Computed values

According to DFT-r2SCAN, Al2AuHf2 (C2/m, #12) has a hyperbolic spectral bandwidth Δ(ħω) of 0.00 eV and a ⟨ε_2^inter⟩ (800–2500 nm) of 38.

According to DFT-r2SCAN, Sr3Zn2Ga2 (C2/m) has a hyperbolic spectral bandwidth Δ(ħω) of 0.00 eV and a ⟨ε_2^inter⟩ (800–2500 nm) of 25.

At the DFT-r2SCAN level, Zn2Au2Sc (I4/mmm, #139) shows a hyperbolic spectral bandwidth Δ(ħω) of 0.00 eV and a ⟨ε_2^inter⟩ (800–2500 nm) of 23.

According to DFT-r2SCAN, LaRuPdGe2 (I-4m2) has a hyperbolic spectral bandwidth Δ(ħω) of 0.00 eV and a ⟨ε_2^inter⟩ (800–2500 nm) of 25.

At the DFT-r2SCAN level, SnGaCu6 (Pmm2, #25) shows a hyperbolic spectral bandwidth Δ(ħω) of 0.00 eV and a ⟨ε_2^inter⟩ (800–2500 nm) of 16.

According to DFT-r2SCAN, AuAg2Ba2 (Amm2, #38) has a hyperbolic spectral bandwidth Δ(ħω) of 0.00 eV and a ⟨ε_2^inter⟩ (800–2500 nm) of 28.

At the DFT-r2SCAN level, C36 Zn2Ta shows a hyperbolic spectral bandwidth Δ(ħω) of 0.00 eV and a ⟨ε_2^inter⟩ (800–2500 nm) of 45.

According to DFT-r2SCAN, AuBa2Ge3 (P-6m2, #187) has a hyperbolic spectral bandwidth Δ(ħω) of 0.05 eV and a ⟨ε_2^inter⟩ (800–2500 nm) of 15.

According to DFT-r2SCAN, MnW3Ta4 (P4/mmm, #123) has a hyperbolic spectral bandwidth Δ(ħω) of 0.00 eV and a ⟨ε_2^inter⟩ (800–2500 nm) of 32.

At the DFT-r2SCAN level, SnInPt2Sr (P21/m, #11) shows a hyperbolic spectral bandwidth Δ(ħω) of 0.00 eV and a ⟨ε_2^inter⟩ (800–2500 nm) of 42.

At the r2SCAN+rVV10 level, TiSe2 (R-3m) shows a hyperbolic spectral bandwidth Δ(ħω) of 0.07 eV and a ⟨ε_2^inter⟩ (800–2500 nm) of 14.

At the DFT-r2SCAN level, Zn2MgY2 (P4/mbm, #127) shows a hyperbolic spectral bandwidth Δ(ħω) of 0.00 eV and a ⟨ε_2^inter⟩ (800–2500 nm) of 39.

At the DFT-r2SCAN level, SnRhZr10Sb4 (I422, #97) shows a hyperbolic spectral bandwidth Δ(ħω) of 0.00 eV and a ⟨ε_2^inter⟩ (800–2500 nm) of 43.

At the DFT-r2SCAN level, Ga4Ir3RhSr2 (P-4m2, #115) shows a hyperbolic spectral bandwidth Δ(ħω) of 0.00 eV and a ⟨ε_2^inter⟩ (800–2500 nm) of 33.

According to DFT-r2SCAN, NbWMo3 (C2/m) has a hyperbolic spectral bandwidth Δ(ħω) of 0.00 eV and a ⟨ε_2^inter⟩ (800–2500 nm) of 31.

According to DFT-r2SCAN, Pd3Zr2Ca (P4/mmm, #123) has a hyperbolic spectral bandwidth Δ(ħω) of 0.00 eV and a ⟨ε_2^inter⟩ (800–2500 nm) of 27.

At the DFT-r2SCAN level, GaPdRh2Sc4 (R-3m, #166) shows a hyperbolic spectral bandwidth Δ(ħω) of 0.00 eV and a ⟨ε_2^inter⟩ (800–2500 nm) of 30.

At the DFT-r2SCAN level, InNi9Ge2 (P4/mmm, #123) shows a hyperbolic spectral bandwidth Δ(ħω) of 0.00 eV and a ⟨ε_2^inter⟩ (800–2500 nm) of 66.

At the DFT-r2SCAN level, Ga2Au2MgSc (P-3m1, #164) shows a hyperbolic spectral bandwidth Δ(ħω) of 0.00 eV and a ⟨ε_2^inter⟩ (800–2500 nm) of 22.

According to DFT-r2SCAN, BaLa (P4/nmm) has a hyperbolic spectral bandwidth Δ(ħω) of 0.00 eV and a ⟨ε_2^inter⟩ (800–2500 nm) of 33.

According to DFT-r2SCAN, Ca3Zn4Ga4 (Immm) has a hyperbolic spectral bandwidth Δ(ħω) of 0.00 eV and a ⟨ε_2^inter⟩ (800–2500 nm) of 28.

According to DFT-r2SCAN, SnIn2Ag (P-3m1, #164) has a hyperbolic spectral bandwidth Δ(ħω) of 0.00 eV and a ⟨ε_2^inter⟩ (800–2500 nm) of 54.

At the r2SCAN+rVV10 level, La4PS3 (I4/mmm, #139) shows a hyperbolic spectral bandwidth Δ(ħω) of 0.00 eV and a ⟨ε_2^inter⟩ (800–2500 nm) of 1.6.

According to DFT-r2SCAN, AlPtMgLa (Amm2, #38) has a hyperbolic spectral bandwidth Δ(ħω) of 0.00 eV and a ⟨ε_2^inter⟩ (800–2500 nm) of 32.